Task: estimate the DFT (LDA) result for NbW3 (space group P4/mmm).
Answer: stiffness matrix element C13 193.7 GPa, stiffness matrix element C33 509.9 GPa, stiffness matrix element C44 118.3 GPa, isotropic Poisson ratio (VRH) 0.306, isotropic aggregate V_P 5.290 km s⁻¹ and polycrystalline transverse sound velocity 2.796 km s⁻¹

Q: What does DFT (LDA) give for η-manganese(II) nitride (space group I4/mmm, No. 139) (under uniaxial strain of -0.8% in the [001] direction)?
A: The total magnetic moment per atom is 0.0 Bohr magnetons per atom.

Q: What does DFT-r2SCAN give for tetragonal SrTiO3 (space group I4/mcm) (+2% uniaxial strain along [100], other dimensions held)?
A: The average nearest-neighbor distance is 2.115 Å, the shortest Sr–X distance (X in the first shell) is 2.722 Å and the maximum first-shell Sr–neighbour separation r_max is 2.833 Å.

Q: What does DFT (LDA) give for rock-salt indium monoselenide (space group Fm-3m, No. 225) (under uniaxial strain of +1% in the [001] direction)?
A: The density of states within about 0.2 eV of the Fermi energy is 0.495 states/eV per atom, the Fermi velocity averaged over the Fermi surface is 8.516 10⁵ m/s, the strain energy per atom is 0.578 meV atom⁻¹ and the uniaxial stress (tension positive) is 0.648 GPa.

Q: What does DFT-r2SCAN give for Ti2N2O (space group Cmc21, No. 36)?
A: The density is 2.837 g/cm^3, the average nearest-neighbor distance is 1.847 Å, the a is 10.04 Å, the b lattice parameter is 6.013 Å, the lattice parameter c is 5.418 Å and the mean distance between the titanium site and the 4 closest atoms is 1.884 Å.

Task: estimate the DFT-PBEsol result for La4Cu3Ge (space group Pmm2).
Answer: a 4.148 Å, b lattice parameter 4.291 Å, lattice parameter c 10.83 Å, density 7.053 g/cm^3, average nearest-neighbor distance 2.808 Å and shortest La–X distance (X in the first shell) 3.027 Å

Q: What does PBEsol+D3(BJ) give for ordered InGaS2.5Se0.5 (space group C2, No. 5) (remark: doubtful: it includes the strain energy of another functional's geometry)?
A: The formation energy from the elements is -0.7 eV per atom.

Q: What does DFT-HSE06 give for Ba2CuNiGe6 (space group Amm2, No. 38) (at a pressure of 2 GPa)?
A: The cell volume per atom is 20 Å³ per atom.

Q: What does DFT-r2SCAN give for LaNiCuSi (space group P-6m2, No. 187) (using the SrNiCuSi cell parameters)?
A: The intrinsic resistivity at 300 K is 56 micro-ohm cm.

Q: What does DFT-HSE06 give for FeBe3 (space group P4/mmm, No. 123) (under uniaxial strain of -0.8% in the [110] direction) (remark: not the ground state; doubtful: it relaxed to a cell whose proportions differ from the given one's by over 8%)?
A: The density of states within about 0.4 eV of the Fermi energy is 0.237 states/eV per atom, the largest normal-mode wavenumber at the simulation cell's Brillouin-zone center is 594.4 cm-1, the largest single-site spin moment (m_max) is 2.366 μB, the strain energy per atom is 0.375 meV atom⁻¹ and the uniaxial stress (tension positive) is -1.760 GPa.

Q: What does DFT-r2SCAN give for zinc-blende beryllium selenide (space group F-43m, No. 216) (+2.25% shear, axes [001] and [110])?
A: The strain energy per atom is 1.910 meV atom⁻¹ and the shearing stress (τ) is 1.574 GPa.

Q: What does HSE03 give for SrHfIrAl (space group F-43m, No. 216)?
A: The calculated electronic band gap is 1.1 eV.

Q: What does DFT-r2SCAN give for Y2SiC2N6 (space group C2/m)?
A: The largest normal-mode wavenumber at the simulation cell's Brillouin-zone center is 2040 cm-1.

Task: estimate the DFT-PBEsol result for Mg4ZnCdO6 (space group C2/m, No. 12).
Answer: harmonic mean of the directional hole effective masses 1.018 m₀, VRH shear modulus G 84.36 GPa, Young's modulus E in the Hill approximation 214.6 GPa, largest normal-mode wavenumber at the simulation cell's Brillouin-zone center 603.0 cm-1, ΔH_mix relative to Mg2CdO3 (P-3m1) and Mg2ZnO3 (P-3m1) 17.88 meV atom⁻¹ and isotropic Poisson ratio (VRH) 0.272

Task: estimate the DFT-HSE06 result for Ga6Si5 (space group R-3c, No. 167).
Answer: calculated lowest direct band-gap energy E_dir 0.826 eV, harmonic mean of the directional hole effective masses 0.202 m₀, VRH shear modulus G 58.23 GPa, Young's modulus E in the Hill approximation 140.4 GPa, stiffness matrix element C11 152.7 GPa and stiffness matrix element C12 39.12 GPa

Q: What does AM05 give for TiFeCoGa (space group F-43m, No. 216)?
A: The lowest zone-center optical phonon frequency (negative if imaginary) is 248.7 cm-1.

Task: estimate the PET-OMat-S (machine-learned potential) result for Y2BiO2 (space group I4/mmm, No. 139) (remark: without LO-TO splitting).
Answer: highest phonon wavenumber at q = 0 (without LO–TO splitting) 520 cm-1

Q: What does DFT (LDA) give for LuCo2Ge2 (space group I4/mmm, No. 139)?
A: The cell volume per atom is 15 Å³ per atom.

Q: What does PET-OMat-S (machine-learned potential) give for fluorite-type nickel disilicide?
A: The formation energy from the elements is -0.3 eV per atom.
When it is measured, the formation enthalpy is -85.8 kJ/mol.

Task: estimate the MACE-MPA-0 (machine-learned potential) result for Mg2SeTe (space group I-42d) (-1.2% biaxial strain in the (001) plane).
Answer: strain energy per atom 1.179 meV atom⁻¹ and direction-averaged in-plane stress σ_ip (positive for tension) -0.526 GPa

Task: estimate the r2SCAN+D3(BJ)-ATM result for Y2PtCu (space group P4/mmm, No. 123).
Answer: formation energy from the elements -0.8 eV per atom

Task: estimate the MACE-MPA-0 (machine-learned potential) result for SrCaO2 (space group I41/amd) (+3% uniaxial strain along [110]).
Answer: strain energy per atom 6.321 meV atom⁻¹ and uniaxial stress (tension positive) 4.194 GPa

Task: estimate the SevenNet-0 (machine-learned potential) result for ordered Sc0.25Ga0.5Al0.25N (space group Pmm2, No. 25).
Answer: cell volume per atom 12 Å³ per atom

Q: What does DFT-r2SCAN give for Sc2TaAsO8 (space group Cmmm)?
A: The lowest zone-center optical phonon frequency (negative if imaginary) is -64.38 cm-1, the mean high-frequency relative permittivity is 4.702 and the long-wavelength index of refraction (isotropic average) is 2.168.